## BiCoO2S (P4mm, tetragonal)
MACE-MPA-0 (machine-learned potential) results
VRH shear modulus G: 26.09 GPa
Young's modulus (Voigt–Reuss–Hill average): 68.98 GPa
C11: 114.5 GPa
C12: 63.76 GPa
C13: 34.64 GPa
C33: 95.89 GPa

## VReSe4 (P-6m2, hexagonal)
LDA results
density of electronic states g(E) within roughly 0.2 eV on either side of the Fermi level: 0.891 states/eV per atom
highest spin moment of any atom: 0.000 Bohr magnetons

## FeCoNi2 (Pmma)
AM05 results
remark: doubtful: it includes the strain energy of another functional's geometry
enthalpy of formation: -0.1 eV atom⁻¹

## A15 Mo3Al (Pm-3n), -2.4% biaxial strain in the (001) plane
r2SCAN results
crystallographic density D_x: 8.924 g cm⁻³
mean nearest-neighbor separation: 2.508 Å
smallest first-neighbour distance of aluminum: 2.702 Å
longest center-to-vertex distance in the Al coordination polyhedron: 2.784 Å
perpendicular strain ε_⊥ along the (001) normal: 1.395 %
observed: unstrained Mo3Al (Pm-3n): density 8.619 g/cm³ (X-ray)